First-principles data

Ba2SrCaNb4O12 [I4/mmm] by optB86b-vdW (remark: doubtful: it includes the strain energy of another functional's geometry) => ΔH_mix relative to BaSrNb2O6 (P4/mmm) and BaCaNb2O6 (P4/mmm) 0.528 meV/atom